Calculated properties

| Crystal | Space group | System | Functional | Result |
|---|---|---|---|---|
| Sr3BeO3Te | P63/mmc | - | HSE06 | calculated E_gap 3.68 eV |
| rhombohedral Cd2 Ni4 Tb3 | R3m, rhombohedral | - | r²SCAN | average volume per atom 18.8 A^3/atom |
| monoclinic H5 La1 Sr1 | Cc, monoclinic | element: H, temperature: 600, vacancies: 2 | PET-MAD corrected by r2SCAN, by classical dynamics | log₁₀ of the hydrogen self-diffusion coefficient (or its upper limit) from molecular dynamics with a DFT-corrected interatomic potential at 600 K with 2% of H sites vacant -5.10 cm²/s; log H-ion conductivity (or upper bound) at 600 K with 2% H vacancies 0.38 log₁₀ of S/cm; activation energy of hydrogen self-diffusion with 2% vacancies on the hydrogen sublattice from molecular dynamics with a DFT-corrected interatomic potential 0.26 eV |
| tetragonal Cu1 Ge2 Hf1 | P4/nmm, tetragonal | - | r²SCAN | calculated density 10.00 g cm⁻³; signed distance to the hull of all other phases (positive above) -3 meV/atom; cohesive energy of the solid 4.94 eV atom⁻¹; density of states at the Fermi energy 0.38 per eV per atom |
| La4NiC | Cmcm | - | r²SCAN | net magnetization 0.00 Bohr magnetons per atom |
| Ca2O(OH)2 | R-3m | - | r2SCAN+rVV10 | ΔEf -2.39 eV atom⁻¹ |
| HfN-gated stack (high-k: 2.6 nm HfO2, IL: 0.5 nm SiO2) incorporating 2 C and 1 N (O plane) along with 1 C and 3 empty site(s) (second plane) | - | - | VASP (PBE) | threshold voltage -0.0764 V; log10 gate leakage -4.51 A/cm²; Φm,eff 4.13 eV |
| monoclinic ordered GeTe0.5Se0.5S | C2, monoclinic | - | HSE06 | calculated lowest direct bandgap 2.05 eV |